{"compound": "α-vanadium oxysulfate", "space_group": "P4/n", "method": "r²SCAN+rVV10", "net magnetization [μB per atom]": 0.14}
{"compound": "trigonal Na2Al2Sb2O7", "space_group": "P321", "method": "PBE", "net magnetization [μB per atom]": 0.00}